First-principles data

The etch step (*O)SiF3 + HCl(g) + H2O(g) → *OH + H2O(g) + SiClF3(g) (HCl breaking the last Si-O back bond, with H2O as the proton's relay; once the site has reacted with 2 HF) on α-cristobalite SiO2(101) surface with 4.9 single silanols/nm² (simulation cell of 1.63 nm²) was studied in RPBE//r²SCAN+rVV10 (remark: not checked against measurements; a proton is already shared or passed in the adsorbed state), where its E_coads (both molecules before reaction, negative when bound) equals -0.25 eV.